First-principles data

formula & symmetry & system & theory & remark & result \\
\hline
Hf$_{3}$MgN$_{4}$ & Pm$\bar{3}$m & - & DFT (r2SCAN) & - & incompressibility 260 GPa \\
NiAl3Si2O10 & P-1 & - & hybrid DFT (HSE06) & - & calculated E$_{gap}$ 2.89 eV \\
monoclinic magnesium pyroborate & - & - & r2SCAN+U, scaled to measurement & - & r²SCAN+U emission energy E$_{em}$ of Mn²⁺ 1.93 eV \\
Pt$_{3}$BaO$_{6}$ & Cmmm & - & DFT (r2SCAN) & - & heat of formation -1.06 eV/atom \\
Tc$_{2}$TaTi & Fm$\bar{3}$m & - & DFT (r2SCAN) & - & density 11.47 g cm⁻³; E$_{hull}$ (compound itself excluded from the hull) -15 meV per atom; cohesion energy 6.88 eV/atom; N(E$_{F}$) 0.74 per eV per atom \\
Ruddlesden-Popper Sr2TiO4 & I4/mmm & gap: HSE06, wavelength: 589, thickness: 500 & an independent-particle absorption spectrum (r2SCAN, shifted to HSE06's gap) & - & calculated optical absorption edge minus bandgap 0.32 eV; RI at 589 nm 2.11; birefringence (λ = 589 nm) 0.032 \\
Ta$_{7}$IrLaK$_{7}$O$_{24}$ & F222 & - & DFT (r2SCAN) & - & volume per atom 12.7 Å3/atom \\
Al$_{4}$Zn$_{4}$Mg$_{3}$Cu$_{5}$LiSe$_{16}$ & P1 & - & DFT (r2SCAN) & - & volume per atom 22.2 Å3/atom \\
Ta3Co6Ga2Al & Immm & - & DFT (r2SCAN) & - & largest atomic magnetic moment 1.17 μ_B; saturation magnetization 0.45 T; absolute DOS spin polarization at E$_{F}$ 100 %; lowest energy among non-FM spin configurations, referenced to FM 118 meV per magnetic atom \\
NiCaO$_{3}$ & P6$_{3}$22 & - & DFT (r2SCAN) & - & volume per atom 12.2 Å3/atom \\
Rb$_{3}$OCl & Pnma & spin-unpolarized & r2SCAN+rVV10 & - & volume per atom 28.5 Å3/atom \\
AlIn$_{2}$N$_{3}$ & Cmc2$_{1}$ & - & r2SCAN+rVV10 & - & incompressibility 166 GPa \\
W$_{4}$Cu$_{2}$O$_{13}$ & Cc & - & DFT (r2SCAN) & - & density 7.13 g cm⁻³; E$_{hull}$ (compound itself excluded from the hull) 55 meV per atom; cohesion energy 6.00 eV/atom \\
Al$_{2}$K$_{3}$H$_{6}$F$_{3}$ & P6$_{3}$/m & - & r2SCAN+rVV10 & - & density 1.43 g cm⁻³; cohesion energy 3.25 eV/atom \\
Pt$_{9}$Ni$_{3}$Ti$_{3}$Sc & P4/mmm & - & DFT (r2SCAN) & - & density 15.31 g cm⁻³; cohesion energy 6.11 eV/atom; N(E$_{F}$) 0.322 per eV per atom \\
Ba3SrCaO(O2)4 & P4/nmm & - & DFT (r2SCAN) & - & magnetic moment 0.00 Bohr magnetons per atom \\
Nd$_{8}$O$_{9}$Se$_{3}$ & P2$_{1}$/m & - & DFT (r2SCAN) & - & heat of formation -3.34 eV/atom \\
Pt$_{7}$Hf$_{6}$YGe$_{7}$ & R3 & - & DFT (r2SCAN) & - & heat of formation -1.06 eV/atom \\
W$_{3}$SbSe$_{5}$ & Cm & - & r2SCAN+rVV10 & - & heat of formation -0.37 eV/atom \\
ZnKHTe & P2$_{1}$/m & - & r2SCAN+rVV10 & - & heat of formation -0.59 eV/atom \\
Rh$_{2}$FeSc & Fm$\bar{3}$m & - & DFT (r2SCAN) & - & magnetic moment 1.15 Bohr magnetons per atom \\
AlPtCu$_{2}$ & I$\bar{4}$m2 & - & r2SCAN+rVV10 & - & shear modulus G 57 GPa; Young's modulus 156 GPa \\
GaHf$_{2}$Ge$_{2}$Te(010) & Cmcm & - & r2SCAN+rVV10 & - & vacuum work function 4.91 eV \\
In$_{31}$GdAs$_{32}$ & P$\bar{4}$3m & - & r2SCAN+rVV10 & the magnetic order is undecided & largest atomic magnetic moment 7.02 μ_B; saturation magnetization 0.05 T; lowest energy among non-FM spin configurations, referenced to FM 0.0 meV per magnetic atom \\